tetragonal Ba1 Ni2 P4 (space group I4/mmm) by r²SCAN => atomic volume 17.5 Å³/atom
orthorhombic Nb1 Pt1 Rh1 Ru1 (space group Pmmm), 99Ru Mössbauer spectrum by r²SCAN => Ru isomer shift δ (vs. Ru metal) -0.15 mm/s, Ru quadrupole coupling constant -0.27 mm/s, EFG tensor eigenvalue V$_{zz}$ for Ru -3.50 ×10²¹ V/m², electric field gradient asymmetry η at the ruthenium nucleus 0.03
orthorhombic Al1 Pd1 Pt2 Zn2 Zr3 (space group Amm2) by r²SCAN => elastic stiffness C44 52.8 GPa, elastic stiffness C55 77.4 GPa, elastic stiffness C66 80.2 GPa
triclinic Al3 B1 Ca4 Cr1 O14 Si1 (space group P1) by r2SCAN+U => m$_{e}$* 11.00 mₑ